Compound; Symmetry; Method; Result
KFeAlH₆; No. 149; r2SCAN with spin–orbit coupling; "valence-band spin splitting 78 meV; conduction-band spin splitting 20 meV"
YInS3; Ama2; r2SCAN+rVV10; "nearest-neighbour In–S distance 2.41 Å; nearest-neighbour Y–S distance 2.69 Å"